Formula  Case  Method  Remark  log10 of the equilibrium fractional coverage of the molecular (non-dissociated) precursor state at 250 °C, ignoring its reactions
dried amorphous SiO2, with strained, exposed Si and 1.4 free OH per nm²  Ge2H6 adsorbed, 1.45 nm² cell, gas at 10 Pa  transition-state theory on r²SCAN+rVV10  not checked against measurements; one patch of a glass that a learned potential made; the slab has a lower form  -7.8